compound & functional & B$_{R}$ (300 K, r2SCAN) [GPa] \\
\hline
calcite-type GaBO$_{3}$ & r2SCAN, Reuss's bound at 300 K & 199.4 \\